Simulation summary

1. Al2Mg2Te2S3 (space group P-3m1): r2SCAN+rVV10 electron affinity of an isolated layer 2.68 eV, monolayer thickness t (top to bottom atomic plane) 12.43 Å, lattice strain on going from bulk to free-standing monolayer 0.0 %, centre-to-centre layer separation in the crystal 16.07 Å, shortest interlayer contact 4.29 Å
2. As2Te2S (space group R-3m): r2SCAN+rVV10 electron affinity of an isolated layer 3.94 eV, monolayer thickness t (top to bottom atomic plane) 6.39 Å, lattice strain on going from bulk to free-standing monolayer -0.2 %, centre-to-centre layer separation in the crystal 9.71 Å, shortest interlayer contact 4.03 Å
3. CdGeI4 (space group C2/m): r2SCAN+rVV10 electron affinity of an isolated layer 3.77 eV, monolayer thickness t (top to bottom atomic plane) 3.50 Å, lattice strain on going from bulk to free-standing monolayer 0.0 %, centre-to-centre layer separation in the crystal 6.91 Å, shortest interlayer contact 4.20 Å
4. SbOF3 (space group P-1): r2SCAN+rVV10 electron affinity of an isolated layer 6.05 eV, monolayer thickness t (top to bottom atomic plane) 4.37 Å, centre-to-centre layer separation in the crystal 4.77 Å, shortest interlayer contact 2.67 Å